Simulation summary

Crystal	System	Functional	Remark	Result
Si(100)-2×1 with the dangling bond of every dimer atom saturated by one H	etch step (*Si)2(*SiH)SiF + HF(g) + H2O(g) → (*Si)2SiF2 + *SiH2 + H2O(g) (HF breaking the Si-Si dimer bond, with H2O as the proton's relay; biaxially strained by +2%), in-plane cell area of 1.23 nm²	HSE06-D3(BJ)//r²SCAN+rVV10	its k-points omit Γ, so the gap may be too wide	theoretical initial thin-slab band gap including surface states 2.05 eV; E_HOMO (slab, before reaction, vs. vacuum) -5.87 eV; lowest unoccupied level of the slab relative to the vacuum level before reaction -3.83 eV; theoretical band gap Eg of the thin slab after reaction (surface states included, any gas-phase product removed) 2.11 eV; position of the slab's highest occupied electronic level after the step and loss of any gaseous product (vacuum level set to zero) -5.87 eV; E_LUMO of the reacted slab (E_vac = 0, any gas product removed) -3.76 eV
a-SiO2 with F at an areal density of 4.1 × 10¹⁴ cm⁻²	etch step (*O)2SiF2 + CHF3(g) → (*O)SiF3 + *OCHF2 (CHF3 breaking the Si-O back bond), Si center, neighbors before reaction F (1.56 Å), F (1.58 Å), O (1.60 Å) and O (1.61 Å), scission of the 1.61 Å bond, 1.45 nm² cell	HSE06-D3(BJ)//r²SCAN+rVV10	one edge is a state of the slab's back; one patch of a glass that a learned potential made; one site of one small amorphous model; the surface is metastable, as it has a lower form	theoretical initial thin-slab band gap including surface states 7.63 eV; E_HOMO (slab, before reaction, vs. vacuum) -9.82 eV; lowest unoccupied level of the slab relative to the vacuum level before reaction -2.19 eV; theoretical electronic gap of the thin slab model at the TS geometry, counting surface states 4.23 eV; theoretical E_gap (thin slab, incl. surface states, products adsorbed) 7.65 eV
hydrogen-terminated Si(001)-2×1 surface	reaction SnCl2(g) + H* → SnHCl2* (insertion in a surface bond) at a surface Ge atom next to Si, simulation cell of area 2.36 nm²	r²SCAN+rVV10	its k-points omit Γ, so the gap may be too wide	theoretical band gap of the thin slab before the reaction step (surface states included) 1.98 eV; theoretical E_gap (thin slab, incl. surface states, TS) 1.25 eV; theoretical energy gap of the thin slab including surface states with the products bound to the surface 1.98 eV
H-covered Si(001)-2×1	neutral N atom on Si's site, 2.36 nm² cell	HSE06-D3(BJ)//r²SCAN+rVV10	includes a rearrangement of the surface; its k-points omit Γ, so the gap may be too wide	theoretical gap of the thin slab with its surface states (with N in the third atomic layer (between the dimer rows)) 1.39 eV; highest occupied level of the slab (with N in the third atomic layer (between the dimer rows), relative to vacuum) -5.24 eV; lowest unoccupied level of the slab (with N in the third atomic layer (between the dimer rows), relative to vacuum) -3.86 eV; theoretical gap of the thin slab with its surface states (with N in the third atomic layer (under a dimer row)) 1.46 eV; highest occupied level of the slab (with N in the third atomic layer (under a dimer row), relative to vacuum) -5.07 eV; lowest unoccupied level of the slab (with N in the third atomic layer (under a dimer row), relative to vacuum) -3.61 eV
NH2/NH-terminated a-Si3N4 (4.3 NH2 nm⁻², 4.3 NH nm⁻²)	etch step (*N)3Si(NH2) + HCl(g) → (*N)3SiCl + NH3(g) (HCl replacing NH2), at the Si atom initially coordinated to four N atoms at 1.72, 1.75, 1.77 and 1.77 Å, breaking the 1.72 Å bond, 1.16 nm² supercell	r²SCAN+rVV10	one patch of a glass that a learned potential made; one site of one small amorphous model; the surface is metastable, as it has a lower form	theoretical initial thin-slab band gap including surface states 3.74 eV
H-terminated Ge(110) (one H per surface Ge atom)	etch step (*Ge)(*GeH)GeF2 + HCl(g) → (*Ge)GeClF2 + *GeH2 (HCl breaking the Ge-Ge chain bond; once the site has reacted with 1 HF), in-plane cell area of 1.36 nm²	HSE06-D3(BJ)//r²SCAN+rVV10	its k-points omit Γ, so the gap may be too wide	theoretical initial thin-slab band gap including surface states 2.41 eV; E_HOMO (slab, before reaction, vs. vacuum) -5.42 eV; lowest unoccupied level of the slab relative to the vacuum level before reaction -3.01 eV; theoretical electronic gap of the thin slab model at the TS geometry, counting surface states 1.53 eV; theoretical E_gap (thin slab, incl. surface states, products adsorbed) 1.84 eV
amorphous Si2N2O with NH2, OH and NH surface densities of 1.7, 3.4 and 3.4 nm⁻², respectively	etch step (*NH)2(*O)Si(OH) + HCl(g) → (*NH)(*O)SiCl(OH) + *NH2 (HCl breaking the Si-N back bond), Si center, neighbors before reaction O (1.62 Å), O (1.66 Å), N (1.70 Å) and N (1.73 Å), scission of the 1.73 Å bond, 1.18 nm² cell	r²SCAN+rVV10	one patch of a glass that a learned potential made; one site of one small amorphous model; the surface is metastable, as it has a lower form	theoretical initial thin-slab band gap including surface states 4.44 eV